DFT results

Compound & Symmetry & System & Functional & Remark & Result \\
\hline
restructured C54 TiSi2(001) with 11.5 O nm⁻² adsorbed on the initially bare surface & - & 1.57 nm² cell & r²SCAN+rVV10 & a rebuilt layer, which a real surface needn't reach; from a provisional projection; r2SCAN+rVV10's magnetism here may be an artefact & avg. ICOHP of intact Ti–Si/Ti–Ti back bonds, before modification, surface Ti binding 1 added O -1.54 eV; modified-surface average ICOHP of uncleaved back bonds to silicon and titanium, for surface titanium bound to 1 of the introduced oxygen atoms -1.49 eV \\
a-SiO2 surface, F surface density 4.1 nm⁻² & - & ligand transfer F* + HI → I* + HF, which hands I to a top Si atom (originally bonded to 3 O and 1 F), 1.45 nm² cell & transition-state theory on rev-vdW-DF2//r²SCAN+rVV10 & r2SCAN+rVV10 missed its lab check on barriers; one patch of a glass that a learned potential made; the surface is metastable, as it has a lower form & log10 r (r in s⁻¹ per free site) from the gas phase at 1 Torr, 150 °C -17.4; log10 r (r in s⁻¹ per free site) from the gas phase at 1 Torr, 250 °C -13.6; log10 r (r in s⁻¹ per free site) from the gas phase at 1 Torr, 350 °C -11.0; log10 of the rate coefficient in s⁻¹ for crossing the activation barrier from the adsorbed state, 150 °C -9.8; log10 of the rate coefficient in s⁻¹ for crossing the activation barrier from the adsorbed state, 250 °C -5.7; log10 of the rate coefficient in s⁻¹ for crossing the activation barrier from the adsorbed state, 350 °C -2.9 \\
diamond-cubic Ge & Fd-3m & N on Ge's site next to Sn on Ge's site, in its lowest form at each charge & HSE06 & - & (+1/0) charge transition level above the VBM at -1.5% hydrostatic volume change 0.290 eV; (+1/0) charge transition level above the VBM at +1.5% hydrostatic volume change 0.262 eV; charge transition level ε(+1/0) relative to the VBM at -2% biaxial strain in the (001) plane, most favorable defect orientation 0.188 eV; charge transition level ε(+1/0) relative to the VBM at +2% biaxial strain in the (001) plane, most favorable defect orientation 0.066 eV; thermodynamic transition level (+1/0) relative to the valence band maximum, uniaxial stress along [110] giving -1% strain, energetically preferred orientation 0.214 eV; thermodynamic transition level (+1/0) relative to the valence band maximum, uniaxial stress along [110] giving +1% strain, energetically preferred orientation 0.225 eV \\
CuAu-I ordered In0.5Ga0.5As & P-4m2, tetragonal & Be_Ga–V_As, In and Ga in alternate (001) planes (the real alloy is mostly random), charge 0, Cs symmetry, local vibrational mode: the 3rd highest of 3 & r²SCAN & - & kinetic energy distribution (KED) fraction for the Be atom in the defect 0.89; modal KE fraction (As neighbour, 2.22 Å from defect Be) 0.04; angle between the c axis and the displacement of the defect Be atom 51 ° \\